DFT-HSE06 run on KLi2As (space group R3m) finished: calculated lowest direct band-gap energy E_dir = 0.917 eV
DFT-HSE06 run on BaCa2Zn2 (space group #65) finished: calculated bandgap energy = 0.0 eV
DFT-r2SCAN run on Pd4Zn2AgSn (space group #123) finished: N(E) within ~0.2 eV of E_F = 0.389 states/eV per atom
HSE06+D3(BJ) run on BiSbAlS4Br (space group #8) finished: ΔE_f = -0.8 eV per atom
DFT-PBEsol run on TiTaMo2Ge2 (space group #99) finished: lowest optical-branch frequency at the BZ center (negative for an imaginary mode) = 95.18 cm^-1
DFT-r2SCAN run on AgCuIn2Te4 (space group #121) (remark: doubtful: the gap is so narrow that the bands may be inverted) finished: electron band mass = 0.03 mₑ
DFT-r2SCAN run on Au4AgSn3 (space group #25) finished: maximum distance from Ag to its first-shell neighbors = 2.836 Å
DFT-HSE06 run on hexagonal La2O3 (space group P-3m1), -1.5% uniaxial strain along [1-100] finished: calculated lowest direct band-gap energy E_dir = 5.406 eV, ΔE vs. the undeformed cell = 1.024 meV/atom, uniaxial stress (tension positive) = -1.321 GPa [experiment: La2O3 (C-form, Ia-3): optical gap 5.6 eV (film, onset of strong absorption, UV absorption edge)]
PET-MAD-S 1.6 (machine-learned potential) run on Ca3BPO3 (space group P63/mmc) (remark: without LO-TO splitting) finished: maximum zone-center phonon frequency (no LO-TO splitting) = 1281 cm^-1
DFT-r2SCAN run on CsCaP (space group #129), +1% biaxial strain in (001), no Poisson relaxation finished: lowest optical-branch frequency at the BZ center (negative for an imaginary mode) = 47.71 cm^-1, average ε_∞ = 5.239, zero-frequency electronic refractive index (directional average) = 2.289, optical anisotropy Δn (n_e − n_o) = -0.062
mBEEF run on ordered NbAs0.25P0.75 (space group #5) (remark: doubtful: it includes the strain energy of another functional's geometry) finished: ΔE_f = -0.9 eV per atom
SevenNet-0 (machine-learned potential) run on Ni2PdSi2 (space group #127) finished: volume = 12 A^3/atom
PET-MAD-S 1.6 (machine-learned potential) run on CaMg2PAs (space group P3m1) finished: bulk elastic modulus = 54 GPa
DFT-PBEsol run on SrMg2TeO6 (space group #148), P = 5 GPa finished: static dielectric constant = 11
rSCAN run on ScPt3Al2 (space group P4/mmm), on the lattice of ScIr3Al2 finished: N(E) within ~0.2 eV of E_F = 0.373 states/eV per atom
optB88-vdW run on TiClI3 (space group #186), P = 3 GPa finished: volume = 34 A^3/atom
PBEsol+SOC run on spinel MgV2O4 (space group #227), ε_[001] = +1.6%, uniaxial (remark: not the ground state) finished: net magnetization = 0.6 Bohr magnetons per atom
DFT-HSE06 run on GaSb (space group #225) (remark: doubtful: it includes the strain energy of another functional's geometry) finished: ΔE_f = 0.1 eV per atom [experiment: GaSb (cubic, F-43m): formation enthalpy -42 kJ/mol]
DFT (LDA) run on tetragonal Cu2HgI4, ε_[001] = +1.5%, uniaxial finished: lowest optical-branch frequency at the BZ center (negative for an imaginary mode) = 39.47 cm^-1
DFT-PBEsol run on PbSnS2 (space group #59) finished: calculated bandgap energy = 0.0 eV [experiment: PbSnS2 (Pnma): optical gap 1.05 eV]
MACE-MPA-0 (machine-learned potential) run on ordered In0.75Ga0.25P0.5Sb0.5 (space group #8), P = 3 GPa (remark: without LO-TO splitting) finished: maximum zone-center phonon frequency (no LO-TO splitting) = 330 cm^-1
DFT-PBEsol run on ordered Mg0.6Zn0.4S0.8Te0.2 (space group #1) finished: hole effective mass (harmonic mean over directions) = 0.559 mₑ, Hill-averaged shear modulus G_H = 20.68 GPa, polycrystalline Young's modulus (Hill) = 55.55 GPa, maximum phonon frequency at Γ (simulation cell) = 347.9 cm^-1, alloy formation enthalpy from the I-4 parent compounds Zn5S4Te and Mg5S4Te = 18.27 meV/atom, Poisson's ratio (Voigt–Reuss–Hill average) = 0.343
DFT-r2SCAN run on CuSiAsSe (space group #160) finished: ΔE_f = -0.2 eV per atom
DFT-r2SCAN run on La4Ni2Zn2BC (space group #139) finished: N(E) within ~0.2 eV of E_F = 0.716 states/eV per atom
DFT-HSE06 run on NaZr2SbTe2 (space group #166) finished: N(E) within ~0.2 eV of E_F = 0.294 states/eV per atom
DFT-r2SCAN run on CdLaCuGa2 (space group #119) finished: phonon-induced electrical resistivity parallel to the basal plane at room temperature = 17.60 uOhm cm, ρ_c (phonon-limited, 300 K) = 12.68 uOhm cm, electron-phonon mass enhancement parameter λ = 0.383, mean free path of electrons at room temperature = 9.856 nm
PET-OMat-S (machine-learned potential) run on Hf2MnVPt4 (space group #65) finished: volume = 16 A^3/atom
RS-DDH run on TiGe3O8 (space group #115) finished: calculated bandgap energy = 7.9 eV
PBEsol+U run on SrMg2Ti2O7 (space group #44) finished: calculated lowest direct band-gap energy E_dir = 3.508 eV
DFT-HSE06 run on Ru3RhAl4 (space group #47) finished: calculated bandgap energy = 0.0 eV
HISS run on ordered SnS0.8Te0.2 (space group #166) finished: volume = 26 A^3/atom
DFT-r2SCAN run on Pb2ZnSn3Se6 (space group #12), using the Pb2CdSn3Se6 cell parameters finished: average nearest-neighbor distance ⟨d_NN⟩ = 2.755 Å, average distance from the Zn site to its 6 nearest neighbors = 2.817 Å